Calculated properties

Within r2SCAN ΔSCF, the complex formed by a N monovacancy and a Ca substitutional on Al in wurtzite AlN (charge +2, atom: Ca with 4 N at 2.21 to 2.86 Å, part of the defect) (remark: such values missed their lab check, which had only other elements) is found to have a Ca 2p XPS chemical shift vs. Ca on the Al site (q = -1) of 2.84 eV, a Ca 2p BE shift due to initial-state effects, relative to the Ca-on-Al defect at q = -1 of 3.05 eV and a core-hole screening contribution to the Ca 2p binding-energy shift with respect to substitutional Ca_Al with charge -1 of -0.21 eV.